Computed values

crystal & space group & case & method & remark & result \\
\hline
amorphous InGaZnO4 & - & In atom (neighbours O at 2.13, 2.14 and 2.32 Å; nearest metal Zn at 2.88 Å; 2.36 Å from the defect) with the most spin in its sphere at an O vacancy holding one H (charge 0; as H on metal; the missing O was bonded to 3 In and 1 Zn; nearest metals Zn at 1.8 Å, In at 2.2 Å, In at 2.4 Å, In at 2.4 Å and Ga at 3.7 Å) & HSE06 on r²SCAN geometries & a learned potential made the glass; it may ionize in a larger cell; this form is never the stable one in HSE06 & s-projected atomic spin population (PAW sphere) 0.232 electrons; p-projected spin density integrated over the atomic PAW sphere 0.054 electrons; d-orbital spin population in the atom's PAW sphere 0.001 electrons \\
monoclinic HfO₂ & P2₁/c, #14 & point defect Irᵢ, charge 0, spin 1/2, about C1 symmetry, nucleus: O with 3 Hf at 2.05 to 2.18 Å and 1 Ir at 2.47 Å, 2.47 Å from the atom with the most spin & PBEsol on HSE06 geometries & this charge is never the stable one; the sign means little, as η is near 1 & electric quadrupole interaction constant eQV_zz/h of O-17 1.52 MHz \\